Calculated properties

1. PbFCl-type SmOCl: r2SCAN wavenumber ν̃ of the most intense IR line 358 cm-1, integrated intensity of the strongest infrared absorption band 1132 km/mol, total infrared absorption intensity 1715 km/mol, highest polar LO phonon frequency 563 cm-1
2. crawfordite (Na3SrCO7P): r2SCAN wavenumber ν̃ of the most intense IR line 1479 cm-1, integrated intensity of the strongest infrared absorption band 1235 km/mol, total infrared absorption intensity 6211 km/mol, highest polar LO phonon frequency 1536 cm-1